Crystal & Case & Method & Remark & Quadrupole coupling C_Q of ¹¹⁵In [MHz] \\
\hline
glassy InGaZnO4 & In atom (bonded to 5 O and 1 H; to 6 O without the defect; 2.25 Å from the defect) at an O vacancy holding one H (charge -1; as H on metal; the missing O was bonded to 3 In and 1 Ga; nearest metals Ga at 1.5 Å, Zn at 1.9 Å, Ga at 2.2 Å, Zn at 3.2 Å and Ga at 3.3 Å) & HSE06 on r²SCAN geometries & such values missed their lab check, which had only other elements; a learned potential made the glass; metals trap two of the electrons, and in HSE06 such forms are almost never as stable as charge +1 & 90 \\